Calculated properties

* La3Ag2Zn (110) surface [P4/mmm], film 10.6 angstroms in thickness: HSE06 (remark: doubtful: it includes the strain energy of another functional's geometry) E_surf 0.83 J m-2
* CdSnBi2 (110) surface [I-42d], film 7.1 angstroms in thickness: HSE06 (remark: doubtful: it includes the strain energy of another functional's geometry) E_surf 0.32 J m-2
* MgSc2O (11-20) surface [R3m], film 8.0 angstroms in thickness: r2SCAN+D3(BJ) E_surf 1.39 J m-2
* BaSrZn2SiSn [P3m1], (11-20) surface, 6.7 Å film: r²SCAN E_surf 0.87 J m-2